Calculations on the band of the twist of CH2 bonded to two C (the higher in wavenumber of 2 such; one mode per cell) at the reacting site after the step O-H* + SiMe3(NC4H8) → O-SiMe2(NC4H8)* + CH4 on (101)-oriented alpha-cristobalite SiO2 with 4.9 Q3 Si-OH surface sites per nm² (1.6 nm² surface cell) with PBEsol (remark: such values missed their lab check in r2SCAN+rVV10; the product may have lower forms) yield a harmonic wavenumber of 1214 cm-1.